Calculated properties

Q: What does DFT-PBEsol give for C2TaTi in P2/m, No. 10?
A: The near-Fermi-level density of states (DOS, window half-width ≈ 0.4 eV) is 0.294 states/eV per atom.

Task: estimate the rev-vdW-DF2 result for ReS8TaW2 in P2/m, No. 10.
Answer: near-Fermi-level density of states (DOS, window half-width ≈ 0.4 eV) 0.500 states/eV per atom